- AlB3N2P2 in P3m1, under biaxial strain of -2.4% in the (0001) plane: r2SCAN meta-GGA electronic DOS in a window of about ±0.2 eV centered on the Fermi energy 0.160 states/eV per atom
- BaCaTi2O6 in P4/mmm: r2SCAN meta-GGA unit-cell parameter a 3.931 Å, unit-cell parameter c 7.848 Å, crystallographic density Dx 5.055 g/cc, average nearest-neighbor distance 2.107 Å, minimum first-shell distance around O 1.898 Å, d_max from O to its first coordination shell 2.025 Å
- ZnCdSn2O6 in Cm, -1.5% uniaxial strain parallel to [001]: DFT (PBE) (remark: doubtful) hole conductivity effective mass (directional harmonic mean) 1.922 m_0
- GaAl2PAs2 in P3m1: HSE06 hybrid DFT calculated direct gap Eg,dir 2.324 eV